With r2SCAN, we obtain for an O atom (bonded to 4 In; 3.71 Å from the defect) at an O vacancy holding two H (charge +2; as one H on metal and a hydroxyl; the missing O was bonded to 1 In and 2 Ga; nearest metals Ga at 2.0 Å, Ga at 2.1 Å, In at 2.4 Å, In at 3.0 Å and Ga at 3.7 Å) in amorphous In-Ga oxide (In:Ga = 2:1) (remark: such values missed their lab check; a learned potential made the glass) a ¹⁷O quadrupole coupling C_Q (eQV_zz/h) of 1.71 MHz and an electric field gradient asymmetry parameter of 0.38.
With r2SCAN with semicore states, we obtain for an O atom (bonded to 1 In, 1 Ga and 2 Zn at 1.96 to 2.17 Å) in non-crystalline In–Ga–Zn oxide with [In]:[Ga]:[Zn] = 1:4:1 (no defects, quench #7) (remark: such values missed their lab check; a learned potential made the glass) a ¹⁷O quadrupole coupling C_Q (eQV_zz/h) of 2.23 MHz.
With LAK on r2SCAN geometries, we obtain for an O atom (bonded to 2 In, 1 Ga and 1 Zn; 3.59 Å from the defect) at an O vacancy (charge 0; the missing O was bonded to 2 In and 1 Ga; nearest metals Ga at 1.5 Å, In at 1.6 Å, In at 2.3 Å, In at 3.2 Å and In at 3.5 Å) in non-crystalline In–Ga–Zn oxide with [In]:[Ga]:[Zn] = 10:1:1 (remark: such values missed their lab check; a learned potential made the glass) a ¹⁷O quadrupole coupling C_Q (eQV_zz/h) of 3.39 MHz.
With LAK on r2SCAN geometries, we obtain for an O atom (bonded to 3 Ga and 1 Zn; 3.41 Å from the defect) at an O vacancy holding one H (charge +1; as H on metal; the missing O was bonded to 2 Ga and 2 Zn; nearest metals Ga at 1.7 Å, Ga at 2.2 Å, Zn at 2.5 Å, Zn at 2.5 Å and Zn at 2.9 Å) in amorphous GaZnO_x (Ga/Zn = 2/1) (remark: such values missed their lab check; a learned potential made the glass) a ¹⁷O quadrupole coupling C_Q (eQV_zz/h) of -1.43 MHz.
Calculations on an O atom (bonded to 1 Ga and 3 Zn; 2.87 Å from the defect) at interstitial H (charge -1; as a hydroxyl; nearest metals Ga at 2.4 Å, Zn at 2.5 Å, In at 2.6 Å, Zn at 2.8 Å and Zn at 2.8 Å) in non-crystalline In–Ga–Zn oxide with [In]:[Ga]:[Zn] = 1:3:2 with LAK on r2SCAN geometries (remark: such values missed their lab check; a learned potential made the glass; metals trap two of the electrons, and in HSE06 such forms are almost never as stable as charge +1) yield a ¹⁷O quadrupole coupling C_Q (eQV_zz/h) of 2.19 MHz.
With r2SCAN with semicore states, we obtain for an O atom (bonded to 3 Ga at 1.87 to 1.97 Å) in amorphous InGaO_x (In/Ga = 1/2) (no defects, quench #8) (remark: such values missed their lab check; a learned potential made the glass) a ¹⁷O quadrupole coupling C_Q (eQV_zz/h) of 6.49 MHz.
Calculations on an O atom (bonded to 3 Ga; 3.17 Å from the defect) at an O vacancy holding one H (charge -1; as H on metal; the missing O was bonded to 3 Ga; nearest metals Ga at 1.8 Å, Ga at 1.8 Å, Ga at 1.9 Å, Zn at 3.6 Å and Ga at 3.6 Å) in amorphous GaZnO_x (Ga/Zn = 5/1) with HSE06 on r2SCAN geometries (remark: such values missed their lab check; a learned potential made the glass; metals trap two of the electrons) yield a ¹⁷O quadrupole coupling C_Q (eQV_zz/h) of 5.49 MHz.
With HSE06 on r2SCAN geometries, we obtain for an O atom (of a hydroxyl; neighbours Zn at 2.04 Å (which has 4 O), Zn at 2.06 Å (4 O), In at 2.47 Å (6 O); H at 0.989 Å; 0.99 Å from the defect) at interstitial H (charge +1; as a hydroxyl; nearest metals Zn at 2.4 Å, Zn at 2.4 Å, Zn at 2.5 Å, In at 2.7 Å and Zn at 2.7 Å) in amorphous In-Zn oxide (In:Zn = 1:5) (remark: such values missed their lab check; a learned potential made the glass) a ¹⁷O quadrupole coupling C_Q (eQV_zz/h) of -4.11 MHz and an electric field gradient asymmetry parameter of 0.49.
With r2SCAN, we obtain for an O atom (bonded to 1 Ga and 2 Zn; 2.97 Å from the defect) at an O vacancy (charge 0; the missing O was bonded to 1 Ga and 3 Zn; nearest metals Zn at 1.6 Å, Zn at 1.6 Å, Zn at 1.9 Å, Ga at 2.2 Å and Ga at 3.2 Å) in amorphous Ga-Zn oxide (Ga:Zn = 1:1) (remark: such values missed their lab check; a learned potential made the glass) a ¹⁷O quadrupole coupling C_Q (eQV_zz/h) of 4.32 MHz and an electric field gradient asymmetry parameter of 0.78.
Calculations on an O atom (bonded to 3 In and 1 Ga; 3.10 Å from the defect) at an O vacancy holding one H (charge +1; as H on metal; the missing O was bonded to 1 In and 2 Ga; nearest metals Ga at 1.6 Å, Ga at 2.8 Å, In at 2.8 Å, In at 2.9 Å and Zn at 3.2 Å) in non-crystalline In–Ga–Zn oxide with [In]:[Ga]:[Zn] = 1:2:1 with HSE06 on r2SCAN geometries (remark: such values missed their lab check; a learned potential made the glass; the sign means little, as η is near 1) yield a ¹⁷O quadrupole coupling C_Q (eQV_zz/h) of -3.27 MHz.
Calculations on an O atom (bonded to 1 In and 3 Ga; to 3 Ga without the defect; 2.56 Å from the defect) at interstitial H (charge +1; as a hydroxyl; nearest metals Ga at 2.4 Å, Ga at 2.6 Å, Ga at 2.6 Å, In at 2.6 Å and In at 2.9 Å) in non-crystalline In–Ga–Zn oxide with [In]:[Ga]:[Zn] = 3:2:1 with HSE06 on r2SCAN geometries (remark: such values missed their lab check; a learned potential made the glass) yield a ¹⁷O quadrupole coupling C_Q (eQV_zz/h) of 4.04 MHz.
With HSE06 on r2SCAN geometries, we obtain for an O atom (bonded to 1 In and 2 Ga; 3.34 Å from the defect) at interstitial H (charge +1; as a hydroxyl; nearest metals Ga at 2.3 Å, In at 2.6 Å, Ga at 2.7 Å, In at 2.9 Å and In at 2.9 Å) in amorphous InGaO_x (In/Ga = 1/5) (remark: such values missed their lab check; a learned potential made the glass) a ¹⁷O quadrupole coupling C_Q (eQV_zz/h) of 6.12 MHz.
Calculations on an O atom (neighbours Ga at 1.89 Å (which has 5 O), Zn at 1.90 Å (4 O), Zn at 1.91 Å (5 O); 3.95 Å from the defect) at an O vacancy (charge 0; the missing O was bonded to 1 In and 3 Zn; nearest metals Zn at 1.5 Å, In at 1.9 Å, Zn at 2.3 Å, Zn at 2.5 Å and Zn at 3.7 Å) in non-crystalline In–Ga–Zn oxide with [In]:[Ga]:[Zn] = 2:1:2 with r2SCAN (remark: such values missed their lab check; a learned potential made the glass) yield a ¹⁷O quadrupole coupling C_Q (eQV_zz/h) of 3.92 MHz and an electric field gradient asymmetry parameter of 0.35.
Calculations on an O atom (bonded to 1 In, 1 Ga and 1 Zn; 3.58 Å from the defect) at an O vacancy holding two H (charge +2; as one H on metal and a hydroxyl; the missing O was bonded to 1 In and 2 Ga; nearest metals Ga at 1.8 Å, In at 2.2 Å, Ga at 2.5 Å, Ga at 3.4 Å and Ga at 3.8 Å) in amorphous In-Ga-Zn oxide (In:Ga:Zn = 2:3:1) with HSE06 on r2SCAN geometries (remark: such values missed their lab check; a learned potential made the glass) yield a ¹⁷O quadrupole coupling C_Q (eQV_zz/h) of 6.15 MHz.
Calculations on an O atom (bonded to 1 In, 1 Ga and 2 Zn at 1.89 to 2.28 Å) in non-crystalline In–Ga–Zn oxide with [In]:[Ga]:[Zn] = 2:1:3 (no defects, quench #4) with r2SCAN with semicore states (remark: such values missed their lab check; a learned potential made the glass; the sign means little, as η is near 1) yield a ¹⁷O quadrupole coupling C_Q (eQV_zz/h) of 2.25 MHz.
With r2SCAN, we obtain for an O atom (bonded to 1 In, 1 Ga and 1 Zn; 2.36 Å from the defect) at interstitial H (charge -1; as H on metal; nearest metals Zn at 1.6 Å, Ga at 1.7 Å, Zn at 3.0 Å, Ga at 3.2 Å and In at 3.3 Å) in melt-quenched amorphous InGaZnO4 (quench rate 3 K/ps) (remark: such values missed their lab check; a learned potential made the glass; usually not the lowest form at this charge) a ¹⁷O quadrupole coupling C_Q (eQV_zz/h) of 3.72 MHz and an electric field gradient asymmetry parameter of 0.76.
With r2SCAN, we obtain for an O atom (bonded to 1 Ga and 3 Zn; 3.63 Å from the defect) at interstitial H (charge +1; as a hydroxyl; nearest metals Zn at 2.4 Å, Zn at 2.5 Å, Zn at 2.5 Å, Zn at 2.6 Å and Zn at 2.6 Å) in amorphous Ga-Zn oxide (Ga:Zn = 1:5) (remark: such values missed their lab check; a learned potential made the glass) a ¹⁷O quadrupole coupling C_Q (eQV_zz/h) of -2.55 MHz and an electric field gradient asymmetry parameter of 0.66.
With HSE06 on r2SCAN geometries, we obtain for an O atom (bonded to 3 In and 1 Ga; 2.66 Å from the defect) at an O vacancy holding two H (charge 0; as two H on metals; the missing O was bonded to 4 In; nearest metals In at 2.2 Å, In at 2.2 Å, In at 2.2 Å, In at 2.4 Å and In at 3.7 Å) in amorphous InGaO_x (In/Ga = 3/1) (remark: such values missed their lab check; a learned potential made the glass) a ¹⁷O quadrupole coupling C_Q (eQV_zz/h) of 2.70 MHz.
With HSE06 on r2SCAN geometries, we obtain for an O atom (bonded to 1 In and 3 Zn; 3.49 Å from the defect) at an O vacancy (charge 0; the missing O was bonded to 2 In and 1 Zn; nearest metals In at 2.0 Å, In at 2.1 Å, Zn at 2.6 Å, Zn at 2.8 Å and Zn at 3.4 Å) in amorphous InZnO_x (In/Zn = 1/3) (remark: such values missed their lab check; a learned potential made the glass; it may ionize in a larger cell; the sign means little, as η is near 1) a ¹⁷O quadrupole coupling C_Q (eQV_zz/h) of -2.49 MHz.
With LAK on r2SCAN geometries, we obtain for an O atom (bonded to 1 In and 3 Zn; 2.98 Å from the defect) at an O vacancy with one H 2.3 Å away (charge -1; as H on metal; the missing O was bonded to 1 Ga and 3 Zn; the metals nearest to the vacant site are Ga at 1.5 Å, Zn at 1.7 Å, Zn at 1.7 Å, Zn at 2.6 Å and In at 3.4 Å) in non-crystalline In–Ga–Zn oxide with [In]:[Ga]:[Zn] = 1:3:6 (remark: such values missed their lab check; a learned potential made the glass; metals trap two of the electrons, and in HSE06 such forms are almost never as stable as charge +1) a ¹⁷O quadrupole coupling C_Q (eQV_zz/h) of 1.23 MHz.
With r2SCAN, we obtain for an O atom (neighbours Zn at 1.93 Å (which has 4 O), Zn at 2.07 Å (3 O), In at 2.16 Å (6 O), In at 2.41 Å (6 O); 3.54 Å from the defect) at an O vacancy (charge 0; the missing O was bonded to 1 In and 2 Zn; nearest metals Zn at 1.7 Å, In at 1.8 Å, Zn at 2.4 Å, In at 3.5 Å and In at 3.5 Å) in amorphous InZnO_x (In/Zn = 2/1) (remark: such values missed their lab check; a learned potential made the glass; includes a lasting rearrangement of the glass) a ¹⁷O quadrupole coupling C_Q (eQV_zz/h) of -1.53 MHz and an electric field gradient asymmetry parameter of 0.07.
With r2SCAN, we obtain for an O atom (bonded to 2 Ga and 2 Zn; 3.86 Å from the defect) at interstitial H (charge +1; as a hydroxyl; nearest metals Zn at 2.3 Å, Zn at 2.4 Å, Zn at 2.6 Å, In at 2.8 Å and Zn at 3.0 Å) in non-crystalline In–Ga–Zn oxide with [In]:[Ga]:[Zn] = 5:1:3 (remark: such values missed their lab check; a learned potential made the glass) a ¹⁷O quadrupole coupling C_Q (eQV_zz/h) of 1.55 MHz and an electric field gradient asymmetry parameter of 0.36.
With r2SCAN, we obtain for an O atom (bonded to 4 Ga; to 3 Ga without the defect; 3.01 Å from the defect) at interstitial H (charge +1; as a hydroxyl; nearest metals Ga at 2.4 Å, Ga at 2.5 Å, Ga at 2.8 Å, Ga at 3.0 Å and Ga at 3.1 Å) in amorphous Ga2O3 (remark: such values missed their lab check; a learned potential made the glass; includes a lasting rearrangement of the glass) a ¹⁷O quadrupole coupling C_Q (eQV_zz/h) of -4.28 MHz and an electric field gradient asymmetry parameter of 0.49.
With r2SCAN, we obtain for an O atom (bonded to 3 In; to 4 In without the defect; 1.52 Å from the defect) at an O vacancy (charge +2; the missing O was bonded to 4 In; nearest metals In at 2.4 Å, In at 2.4 Å, In at 2.4 Å, In at 2.5 Å and In at 3.1 Å) in amorphous In2O3 (remark: such values missed their lab check; a learned potential made the glass) a ¹⁷O quadrupole coupling C_Q (eQV_zz/h) of 3.52 MHz and an electric field gradient asymmetry parameter of 0.15.